Simulation summary

With HISS+SOC, we obtain for HfZrRh6 (P4/mmm) (on the lattice of HfNbRh6) a density of states N(E) averaged over approximately E_F ± 0.2 eV of 0.488 states/eV per atom.
With HSE12, we obtain for rhombohedral Ti₃Mo₃RhCu (R3, rhombohedral) a density of states N(E) averaged over approximately E_F ± 0.2 eV of 0.468 states/eV per atom.